Calculated properties

We ran Meep, on r2SCAN with the gap of HSE06 on zinc blende cadmium sulphide and found that its wire-grid extinction ratio at 193 nm is 37.2 dB and its wire-grid transmittance at 193 nm is 19 %.